First-principles data

orthorhombic silicon carbodiimide nitride in Aea2, No. 41, substitutional Ag impurity at the C site; DD-RSH-CAM; Ag–N nearest-neighbour bond length for charge -2 2.02 Å; off-center displacement of Ag (charge state -2) 0.81 Å; Ag–N nearest-neighbour bond length for charge -3 2.06 Å; off-center displacement of Ag (charge state -3) 0.82 Å
2H-MoSe2 in P63/mmc, Ce on Mo's site; DD-RSH-CAM (remark: less sure for a partly filled d or f shell; not checked against measurements); (0/-) acceptor level above the valence band 0.17 eV; (0/-) acceptor level below the conduction band 1.22 eV; (-/2-) double acceptor level above the valence band 0.66 eV; (-/2-) double acceptor level below the conduction band 0.72 eV
cubic nickel monoaluminide in Pm-3m, No. 221, Ti–O complex, with Ti substituting for Al and O sitting off-center in the Ni vacancy,, CsCl-type structure, 108-site supercell; RPBE on rescaled r²SCAN geometries (remark: not checked against measurements; may include binding to the vacancy beside O); maximum binding energy among the configurations examined (attraction positive) 0.492 eV
vitreous MgSiO3, reaction Mg-O + H2 → Mg-H + H-O of one molecule with one Mg-O bond, one typical reaction site, bond length 2.21 Å, first shell of the attacked Mg: 5 O, of the leaving O: 2 Si and 1 Mg at 90° and 120° to the bond; PBE0-D3(BJ) on r²SCAN+rVV10 geometries (remark: barely checked against measurements; a learned potential made the glass; other bonds change too; probably about 0.2 eV too low, to judge by coupled cluster on molecules; the search is unsure in glasses with a metal; the highest of 2 saddles); transition state energy ETS (referenced to the free gas and pristine glass) 2.53 eV; activation energy relative to the molecule's lowest-energy state next to the bond 2.58 eV
a-InZnO (In:Zn = 1:3), Zn atom (neighbours O at 1.94, 1.96 and 1.97 Å; H at 1.69 Å; nearest metal Zn at 2.66 Å; 1.69 Å from the defect) at an O vacancy holding two H (charge 0; as two H on metals; the missing O was bonded to 1 In and 3 Zn; nearest metals In at 2.0 Å, Zn at 2.1 Å, Zn at 2.1 Å, Zn at 2.3 Å and In at 3.3 Å); HSE06 on r²SCAN geometries (remark: such values missed their lab check; a learned potential made the glass); ⁶⁷Zn NQCC (C_Q) -13.2 MHz; quadrupole asymmetry parameter η 0.66
α-quartz silicon(IV) oxide in P3_221, No. 154, pair made of a substitutional Al impurity at the Si site and a substitutional Hf impurity at the Si site, charge 0, C1 symmetry, local vibrational mode: the only one, mostly of atoms other than the defect's Al, in a phonon gap; DFT-r2SCAN (remark: its lab check passed, but had no case like this); harmonic wavenumber ν̃ 1001 cm⁻¹; harmonic LVM frequency with one ¹⁶O located 1.75 Å from the defect Al replaced by ¹⁸O 964 cm⁻¹
Si–N bond cleavage in SiF3-NHBH2 (a cluster model of SiBN) by H3PO4 in aqueous solution, 3 extra explicit H2O, [etchant] = 1 M, associative pathway; LC-ωPBE-D3(BJ)/SMD//B3LYP-D4 (remark: this method missed its lab check; the change with temperature is unreliable; ωB97M-V's Si-N barriers are far below those from measured etch rates); common logarithm of the transition-state theory (TST) rate per bond per second in 1 molar etchant at 80 °C 2.8; common logarithm of the transition-state theory (TST) rate per bond per second in 1 molar etchant at 160 °C 2.7
GaAl7N8 in Cm, B on Al's site, an ordered alloy, on the 4b site with 4 N neighbours at a mean 1.89 Å; DD-RSH-CAM; maximum stable charge state 1 e
wurtzite gallium mononitride, pair made of a substitutional Li impurity at the Ga site and interstitial F, charge -2, spin 1/2, about Cs symmetry, nucleus: Ga with 4 N at 1.93 to 1.98 Å, 1.93 Å from the atom with the most spin, mean of 2 alike; DFT-HSE06 (remark: the isotropic part lacks core polarization); smallest-magnitude principal value of the ⁶⁹Ga hyperfine tensor -76.4 MHz; middle principal value of A(⁶⁹Ga) by magnitude -77.8 MHz; ⁶⁹Ga A-tensor eigenvalue of largest magnitude -82.4 MHz
F/Ru(0001) at a coverage of 4.0 atoms/nm², recoil ejection of F from the surface, F sitting 0.01 Å below the top atom, 3-fold coordinated to substrate Ru, kicked straight out along the normal, lateral cell area 0.76 nm², 0 K; DFT-r2SCAN; pre-kick mean F-Ru bond length to the surface 2.26 Å; pre-recoil Bader charge QB of the F that receives the kick -0.66 e; pre-recoil average Bader net charge of the ruthenium atoms bonded to it 0.15 e
m-hafnium dioxide, pair made of a substitutional Mg impurity at the Hf site and a substitutional W impurity at the Hf site, charge -2, spin 1, about C1 symmetry, nucleus: O with 1 Hf at 1.99 Å, 1 W at 2.00 Å and 1 Mg at 2.03 Å, 2.0 Å from the atom with the most spin; r²SCAN on HSE06 geometries; ¹⁷O nuclear quadrupole coupling e²Qq/h -2.31 MHz; spin density integrated over the atom's Voronoi cell 0.051 electrons
Si2N2O in Cmc21, vanadium (V, which isn't a vacancy) on Si's site, charge -1, spin 1, about C1 symmetry, nucleus: Si with 1 O at 1.63 Å and 3 N at 1.68 to 1.74 Å, 3.06 Å from the atom with the most spin; r²SCAN on HSE06 geometries (remark: the isotropic part lacks core polarization); ²⁹Si isotropic hf coupling (Axx + Ayy + Azz)/3 -16.8 MHz; anisotropic part b of the silicon-29 hyperfine interaction (where A∥ = a + 2b) -1.00 MHz